Simulation summary

We ran PBE+D3(BJ) on InGaS2 (R3m) and found that its CBM effective mass is 0.16 m_e.